Simulation summary

Substitutional Be on the Al site paired with interstitial H in AlAs (charge 0, C3v symmetry) was studied in PBEsol at r²SCAN's lattice, where its defect bond length d_H-As from a single-k-point calculation in the 64-site supercell equals 1.559 Å and its defect bond length d_Be-H from a single-k-point calculation in the 64-site supercell equals 1.726 Å.